First-principles data

## diffusion of O along a Σ9 (114)[1-10] symmetrical tilt grain boundary in body-centred cubic W
RPBE results
remark: the same calculation in r2SCAN missed its lab check
relative energy of substitutional O, referenced to the most stable O state there: 1.10 eV
energy of the O interstitial relative to the lowest-energy O configuration there: 0.00 eV